Calculated properties

r²SCANh run on orthorhombic ordered CdS0.5Se0.5 (No. 25) finished: theoretical widest gap near the Fermi level = 1.738 eV, theoretical gap between filled and empty levels = 1.738 eV
DFT (r2SCAN) run on monoclinic ordered Hf0.75Ti0.25Se1.5Te0.5 (No. 10) finished: density of states within about 0.4 eV of the Fermi level = 0.263 states/eV per atom
r²SCAN+rVV10 run on orthorhombic Ga2BN2P (100) surface (No. 44), t_film = 8.0 Å finished: surface energy = 1.47 J/m²
r²SCAN+SOC run on orthorhombic ZrCuGa (100) surface (No. 62), t_film = 6.5 Å finished: work function = 4.59 eV
hybrid DFT (HSE06) run on monoclinic Pd5Ag2Bi (No. 12) finished: density of states within about 0.4 eV of the Fermi level = 0.291 states/eV per atom
DFT (r2SCAN) run on tetragonal NiPdCu4Zn6 (No. 139) finished: density = 8.920 g/cm³, mean distance to the nearest neighbour = 2.529 Å, lattice constant a = 4.111 Å, lattice constant c = 17.88 Å, mean distance from Ni to its 12 nearest neighbours = 2.673 Å, mean distance from Pd to its 12 nearest neighbours = 2.673 Å
DFT (r2SCAN) run on Rb2LiAlF6 (P-3m1) finished: hole mass (harmonic mean over directions) = 6.763 m_e
hybrid DFT (HSE06) run on tetragonal MgCuP (No. 129) finished: formation energy = -0.52 eV per atom